monoclinic O₁₈TeTl₆W₂ (P2₁) / r2SCAN+rVV10 / hole self-trapping energy: 0.53 eV / depth of the self-trapped hole's level: 1.50 eV
monoclinic Ca₂Hf₃O₈ (C2/m) / r²SCAN / hole self-trapping energy: 0.79 eV / depth of the self-trapped hole's level: 2.14 eV / depth of the level of a hole self-trapped on O: 2.14 eV
Ba5Al12SnO24 (P3) / r²SCAN / hole self-trapping energy: 0.97 eV / depth of the self-trapped hole's level: 2.10 eV
triclinic B₄H₂N₄O₇Si₄ (P1̄) / r2SCAN+rVV10 (remark: no self-trapped carrier was found) / hole self-trapping energy: 0.00 eV
rhombohedral HfO₃Sn (R3̄) / r2SCAN+rVV10 (remark: no self-trapped carrier was found) / hole self-trapping energy: 0.00 eV
tetragonal BeHgS₂ (I4̄2d) / r²SCAN (remark: no self-trapped carrier was found) / hole self-trapping energy: 0.00 eV
SnHPO3 (Cmce) / r2SCAN+rVV10 / hole self-trapping energy: 0.08 eV / depth of the self-trapped hole's level: 0.40 eV
monoclinic ordered Hf₀.₅Ti₀.₅O₂ (P2/c) / r²SCAN / hole self-trapping energy: 0.53 eV / depth of the self-trapped hole's level: 1.66 eV
triclinic Ca₅F₆NO₅WY (P1) / r2SCAN+rVV10 / hole self-trapping energy: 0.85 eV / depth of the self-trapped hole's level: 2.24 eV
orthorhombic BLiS₄Zn₂ (Pna2₁) / r²SCAN (remark: no self-trapped carrier was found) / hole self-trapping energy: 0.00 eV
Zn3Al4O9 (R3m) / r²SCAN / hole self-trapping energy: 0.43 eV / depth of the self-trapped hole's level: 1.18 eV
rhombohedral HfLu₂O₄S (R3̄m) / r²SCAN / hole self-trapping energy: 0.25 eV / depth of the self-trapped hole's level: 1.86 eV
TiGe2F8 (Pc) / r2SCAN+rVV10 / hole self-trapping energy: 1.47 eV / depth of the self-trapped hole's level: 3.08 eV
orthorhombic O₄SeTe (Ima2) / r2SCAN+rVV10 / hole self-trapping energy: 0.48 eV / depth of the self-trapped hole's level: 1.36 eV
triclinic Cu₃K₂Li₃O₁₂P₃Rb (P1) / r²SCAN / hole self-trapping energy: 1.31 eV / depth of the self-trapped hole's level: 2.55 eV
orthorhombic ordered Mg₀.₇₅Zn₀.₂₅S (Pmn2₁) / r²SCAN / hole self-trapping energy: 0.10 eV / depth of the self-trapped hole's level: 1.50 eV
tetragonal GaS (P4₂/m) / r2SCAN+rVV10 / hole self-trapping energy: 0.06 eV / depth of the self-trapped hole's level: 0.37 eV
orthorhombic BeO₄Tm₂ (Pnma) / r²SCAN / hole self-trapping energy: 0.66 eV / depth of the self-trapped hole's level: 1.95 eV
tetragonal AlAsGeO₆ (P4₂nm) / r²SCAN / hole self-trapping energy: 0.09 eV / depth of the self-trapped hole's level: 0.87 eV
rhombohedral Li₄MgO₃ (R3̄m) / r²SCAN / hole self-trapping energy: 0.54 eV / depth of the self-trapped hole's level: 1.66 eV
tetragonal CLi₂N₂ (I4/mmm) / r²SCAN / hole self-trapping energy: 0.26 eV / depth of the self-trapped hole's level: 1.13 eV
monoclinic BNa₃O₄ (P2₁/c) / r²SCAN / hole self-trapping energy: 1.58 eV / depth of the self-trapped hole's level: 3.26 eV
orthorhombic Mg₂O₃Zn (Immm) / r²SCAN / hole self-trapping energy: 0.42 eV / depth of the self-trapped hole's level: 1.13 eV
orthorhombic F₆GaInMg (Pnma) / r²SCAN / hole self-trapping energy: 1.94 eV / depth of the self-trapped hole's level: 3.73 eV
monoclinic OSSi (C2) / r2SCAN+rVV10 / hole self-trapping energy: 0.05 eV / depth of the self-trapped hole's level: 0.78 eV
β-MgMoO4 (C2/m) / r²SCAN / hole self-trapping energy: 0.76 eV / depth of the self-trapped hole's level: 2.32 eV
tetragonal BeS₂Zn (I4̄2d) / r²SCAN (remark: no self-trapped carrier was found) / hole self-trapping energy: 0.00 eV
Li2AlHO2 (P-3m1) / r²SCAN / hole self-trapping energy: 0.73 eV / depth of the self-trapped hole's level: 3.82 eV
BeB2O4 (R-3) / r²SCAN / hole self-trapping energy: 0.93 eV / depth of the self-trapped hole's level: 2.39 eV
Ac2SiO5 (P21/c) / r²SCAN / hole self-trapping energy: 0.62 eV / depth of the self-trapped hole's level: 1.55 eV
BeGa2Si2O8 (I41/acd) / r²SCAN / hole self-trapping energy: 0.73 eV / depth of the self-trapped hole's level: 2.06 eV
triclinic Na₁₂Nb₄O₁₇ (P1) / r²SCAN / hole self-trapping energy: 1.74 eV / depth of the self-trapped hole's level: 3.27 eV